compound & space group & case & method & result \\
\hline
BGe₁₉Ir₁₆ & P1 & - & r2SCAN meta-GGA & average volume per atom 16.0 A^3/atom \\
Sc6Hf3C8 & P-31m & - & r2SCAN meta-GGA & average volume per atom 13.6 A^3/atom \\
Al₄Rb₅Si₄ & Cmmm & - & GGA-PBEsol & shear modulus 4 GPa; Young modulus 10 GPa \\
Al₆Cu₁₀Te₁₆Ti & I4̄3m & - & r²SCAN+rVV10 & calculated density 5.57 g cm⁻³; formation energy with respect to competing phases 2 meV atom⁻¹; energy of cohesion 3.66 eV per atom \\
ZnPSe2S & P-1 & (10-2) surface & r2SCAN meta-GGA & surface energy σ 0.12 J m-2 \\
H₂KO₄V & P2₁ & - & r2SCAN meta-GGA & theoretical E_g 3.93 eV \\
AlCu₃ & I4/mmm & (112) slab & r2SCAN meta-GGA & surface energy σ 1.49 J m-2 \\
Li2Mo3Se4 & P-1 & - & HSE06 hybrid DFT & theoretical E_g 1.93 eV \\